When CaAu2AgZn2 (space group P-3m1) (-1% biaxial strain in the (0001) plane) is calculated with HSE (remark: doubtful), the elastic strain energy is 2.010 meV per atom.
We ran r²SCAN on CuSbS (space group C2/m) (at 3 GPa) (remark: without LO-TO splitting) and found that its ω_max(Γ) is 256 cm-1.
When DyRh2PtB (space group P4/mmm) is calculated with GGA-PBEsol, the calculated bandgap is 0.0 eV.
When CrCo2Al (space group Fm-3m) is calculated with rSCAN, the magnetic moment per atom is 0.8 μ_B/atom. In the lab, it shows a saturation moment per atom of 0.325 μB (low temperature compared to Tc, SQUID magnetometry).
We ran GFN1-xTB (tight binding) on TiMoSSe3 (space group No. 156) ((0001) plane strained biaxially by -0.8%) (remark: doubtful: it relaxed to a cell whose proportions differ from the given one's by over 8%) and found that its mean atomic volume is 19 Å3/atom.
When Ag2Li2ZrO4 (space group C2/m) is calculated with r²SCAN, the mean nearest-neighbour (NN) distance of silver for a coordination number of 5 is 2.525 Å.
We ran rVV10 on Ti2ZrS4Se2 (space group No. 156) (remark: without LO-TO splitting) and found that its ω_max(Γ) is 339 cm-1.
When MgLu2SiO6 (space group No. 87) is calculated with r²SCAN, the low-frequency dielectric constant is 35.
We ran HSE06+D3(BJ) on In2Sb2S3Se3 (space group No. 160) ((0001) plane strained biaxially by -1%) and found that its calculated bandgap is 1.2 eV.
When AuBiW2O8 (space group No. 2) is calculated with HSE, the calculated min. direct gap is 3.116 eV, the directionally averaged hole effective mass (harmonic mean) is 2.634 mₑ, the VRH shear modulus G is 43.05 GPa, the VRH Young's modulus is 112.8 GPa, the VRH Poisson's ratio is 0.310 and the polycrystalline longitudinal elastic wave velocity vl is 4.197 km s⁻¹.
We ran OFR2 on WAu5 (space group No. 65) and found that its mean atomic volume is 17 Å3/atom.
When BaSr2CaO4 (space group No. 65) ((001) plane strained biaxially by -1.6%) is calculated with MS2, the mean atomic volume is 17 Å3/atom.